formula, case, functional, remark, result
SiO2 on Si0.5Ge0.5(001) strained to Si, "Si dangling bond (backed by two Si and one Ge, a centre of the Pb family) with B in place of the Si near the interface, 0.9 Å into the Si0.5Ge0.5 from interface 1", HISS, one site in one model; the same calculation in HSE06 missed its lab check, "ε(0/-1) − E_VBM, Si₀.₅Ge₀.₅ 0.85 eV"
pristine Ru(0001), "band of the in-plane vibration of H bonded to three Ru (2 modes per cell) at the reacting site before the step Cl* + H* → HCl (earlier: HCl dissociates at a bond to H), 1.0 nm² cell", rev-vdW-DF2, such values missed their lab check in r2SCAN+rVV10, mean harmonic wavenumber weighted by IR intensity 768 cm^-1
gas-phase dissociation AsH2(NMe2) → AsH(NMe2) + H, -, ωB97M-V//ωB97X-D3(BJ), not checked against measurements, bond cleavage energy at 0 K 2.84 eV
gaseous Y(SiH3)3, name: tris(silyl)yttrium, ωB97M-V without VV10//ωB97X-D3(BJ), -, total dipole moment 2.46 D
HCN(a) → CN(a) + H(a) on NiSi(111)-Ni/Si, -, harmonic transition-state theory on rev-vdW-DF2, this method missed its lab check on barriers, "log10(kf/s⁻¹) at 200 °C 0.1; log10(kf/s⁻¹) at 300 °C 2.5; log10(kf/s⁻¹) at 400 °C 4.2; log10 of the reverse rate coefficient in s⁻¹ per surface site at 300 °C, for unit coverages of the reacting species 4.8; log10 of the reactive sticking coefficient at 300 °C 0.0"
"SiCl₄ on AlN(10-10) with NH₂ on all top Al sites and H on all top N sites, one per site", "coverage 1.08 per nm², intact", r²SCAN+rVV10, -, "Q_Bader(adsorbate), net -0.07 e; change in vacuum level on adsorption 2.50 eV"
Si-terminated TiSi(210) (lattice constants b < c < a) with adsorbed CH₃NCH, -, rev-vdW-DF2, this method missed its lab check, "ΔEf (vs. CH₄(g), NH₃(g), H₂(g)) 1.88 eV"
amorphous HfO2 with 6.7 OH per nm², "F atom (bonded to W, and to Hf of the surface) of intact adsorbed WF6, coverage 0.84 per nm²", PBEsol ΔSCF on r²SCAN+rVV10 geometries, "its lab check passed, but had no case like this; one small patch, and a learned potential made the glass; partly dissociated, with a bond stretched by over 18%; a bond of the surface opens", "F 1s core ionization energy (relative to the vacuum level of the surface with no adsorbate, calibrated using one experimental peak) 689.31 eV"
Al_n cluster (n = 2) adsorbed on a 1T-phase PtSe₂ monolayer, -, r²SCAN+rVV10, "this method missed its lab check; reactions weren't searched for, so a lower one may exist", energy difference E(surface bonds broken) − E(lowest intact form) -0.53 eV
protonation of adsorbed acac by H₂O* to form Hacac* and OH* on Ir(111), "Hacac: acetylacetone (enol), acac: acetylacetonate", r²SCAN+rVV10//rev-vdW-DF2, not checked against measurements, "reaction energy relative to isolated adsorbed species, without coadsorbate interactions 0.30 eV"
amorphous In-Ga-Zn oxide (In:Ga:Zn = 1:1:4), "Zn atom (bonded to 4 O; 3.62 Å from the defect) at an O vacancy holding two H (charge 0; as two H on metals; the missing O was bonded to 1 Ga and 2 Zn; nearest metals Zn at 1.8 Å, Zn at 1.9 Å, Ga at 2.4 Å, Zn at 3.3 Å and Ga at 3.3 Å)", LAK on r²SCAN geometries, "such values missed their lab check; a learned potential made the glass; the sign means little, as η is near 1", ⁶⁷Zn quadrupolar coupling constant C_Q 13.8 MHz
the 180° domain wall on (10-10) in wurtzite Al0.667Sc0.167Y0.167N, "the zigzag inversion boundary IDB*, one random arrangement of 216 sites", HSE06 on r²SCAN+rVV10 geometries, not checked against measurements, DW energy 146 mJ/m²; mean areal energy barrier for flat-wall motion over one step 370 mJ/m²
β-Si₃N₄, "point defect Cr_Si, in its lowest form at each charge", HSE, the supercell may bias an open shell's anisotropy; not checked against measurements, "gradient of formation energy against tensile biaxial strain, (001) plane, charge -2, p-type limit (EF at VBM) -253 meV/%; rate of change of the formation energy with uniaxial-stress tensile strain along [100], q = -2, Fermi energy at the valence band edge, lowest value over orientations -105 meV/%; max. dE_f/dε over orientations (uniaxial stress ∥ [100], tensile ε > 0, q = -2, EF = E_VBM) -11 meV/%"
m-ZrO₂, point defect Liᵢ, r²SCAN, this charge state isn't settled, Bader charge of the Li atom in charge state +1 0.87 e; Bader charge of the Li atom in charge state -1 0.85 e
the aqueous cleavage of the Si-Si bond of SiH2F-SiH3 (a cluster model of silicon) by water, "3 further explicit waters, in pure water, an alternative to the lowest path found, associative path", ωB97M-V/SMD//B3LYP-D4, this method missed its lab check, largest free energy barrier at 25 °C measured from the reactants or any preceding minimum 93.1 kJ/mol
methylated a-SiO₂ (SiOCH model) with 2.8 Si-CH₃ and 1.4 OH per nm², "reaction [C4H9O3P]H* + Ru(EtCp)(dmpd) → [C4H9O3P]Ru(EtCp)* + Hdmpd (Ru(EtCp)(dmpd) = (2,4-dimethylpentadienyl)(ethylcyclopentadienyl)ruthenium) at a full inhibitor layer of butylphosphonic acid (bound by BuPO3H2 + OH* → PC4H10O3* + H2O; 0.7 per nm²), 1.45 nm² cell, gas at 10 Pa", transition-state theory on rev-vdW-DF2//r²SCAN+rVV10, "not checked against measurements; from a constrained structure, not a true saddle; one patch of a glass that a learned potential made; the slab may have a lower form; the top may be a constrained point on the way into the layer; with estimated vibrations", "log10(r_net / s⁻¹) per site at 150 °C, competing reactions neglected -12.4; log10(r_net / s⁻¹) per site at 250 °C, competing reactions neglected -10.3; log10(r_net / s⁻¹) per site at 350 °C, competing reactions neglected -8.8"
O_N in an amorphous-HfO₂ stack between TaN(001) electrodes carrying 4.8×10¹⁴ additional O per cm², "4.4 Å inside the electrode from interface 1, at a site bonded to 6 Ta, 8.0×10¹³ per cm²", GGA-PBEsol, one site in one model, Q_Bader(O) -1.37 e
gas-phase dissociation Te(tBu)F⁺ → TeF⁺ + tBu, -, ωB97M-V//ωB97X-D3(BJ), not checked against measurements, 0 K dissociation energy 3.19 eV
underdense amorphous InGaZnO₄ of density 5.53 g/cm³, "O atom (bonded to 2 In and 1 Ga; 2.78 Å from the defect) at interstitial H (charge -1; as H on metal; nearest metals In at 1.9 Å, In at 2.0 Å, In at 3.6 Å, In at 3.7 Å and In at 3.7 Å)", LAK on r²SCAN geometries, such values missed their lab check; a learned potential made the glass; usually not the lowest form at this charge, ¹⁷O NMR quadrupolar coupling parameter C_Q 5.07 MHz
"H/Si(111) (1 ML, one H on each top Si)", "O atom (in C2H5O2; bonded to H and C) of reacted acetic acid (turned into C2H5O2 (with H from the slab, on Si)), coverage 0.87 per nm²", PBEsol ΔSCF on r²SCAN+rVV10 geometries, other products may be lower, "O 1s core ionization energy (relative to the vacuum level of the surface with no adsorbate, calibrated using one experimental peak) 537.71 eV"
clean NiAl(110) slab, "Ge atom (in GeH3; bonded to 3 H, and to 2 Ni of the surface) of reacted GeH4 (split into GeH3 (on Ni) and H (on Ni)), coverage 1.08 per nm²", r²SCAN ΔSCF on r²SCAN+rVV10 geometries, not checked against measurements; a 3p hole stands in for the 3d one; other products may be lower, "ΔBE(Ge 3d5/2) vs. Ge bonded to 4 H in gas-phase GeH₄, after adding the work function Φ of the adsorbate-free surface -2.56 eV; Ge 3d5/2 BE shift due to initial-state effects, relative to Ge with bonds to 4 H in GeH₄ vapor, with the adsorbate-free surface's WF added 0.92 eV; screening contribution ΔE_scr to the Ge 3d5/2 XPS shift from Ge with 4 H nearest neighbours in GeH₄ vapour, after adding the surface's pre-adsorption work function -3.48 eV"
PO adsorbed on Si-terminated MnP-type RhSi(011) (axes b < a < c), -, rev-vdW-DF2, -, minimum bond length from adsorbed-species oxygen to surface silicon 1.73 Å; minimum bond length from adsorbed-species phosphorus to surface rhodium 2.32 Å; minimum bond length from adsorbed-species phosphorus to surface silicon 2.68 Å; O–P bond length in the adsorbate 1.67 Å
gas-phase reaction Sn(dmp)2 → Sn(dmp) + dmp, dmp: 3-dimethylaminopropyl, CCSD(T)//PBE0-D3(BJ), not checked against measurements, bond strength as the dissociation enthalpy at T = 298 K 268.3 kJ/mol
Mo/Si-terminated tetragonal MoSi₂(110) surface with an adsorbed CO layer, 1.25 nm² cell, harmonic free energies on RPBE//rev-vdW-DF2, "not checked against measurements; rough, and ignores reactions", coverage in equilibrium with 10 Pa of CO at 200 °C 5.6 per nm²; coverage in equilibrium with 10 Pa of CO at 300 °C 5.6 per nm²; coverage in equilibrium with 10 Pa of CO at 400 °C 5.6 per nm²